Calculated properties

Compound & Space group & System & Functional & Remark & Result \\
\hline
Mg2P2Se6 & R-3 & - & r2SCAN & - & calculated VBM–CBM gap 2.48 eV \\
PdP$_{3}$ & Im-3, no. 204 & - & r2SCAN & - & average volume per atom 17.1 Å^3/atom \\
NdYSbTe3 & Pmm2 & wavelength: 633, thickness: 10 & r²SCAN+rVV10, for the best-conducting or the mean polarisation & above a zero of ε1 at 1.84 eV that is too damped to count & lowest plasmon energy ħω_p (highest-conductivity or averaged polarization) 15.69 eV \\
Zn$_{2}$Li$_{3}$NaCl$_{8}$ & R-3m, no. 166 & - & DD-r²SCANH with spin-orbit coupling & - & bandgap difference (lowest direct − fundamental, DD-r2SCANH) 0.00 eV \\